crystal & space group & method & energy of formation [eV/atom] \\
\hline
WCo & P4/mmm, No. 123 & OFR2 & 0.05 \\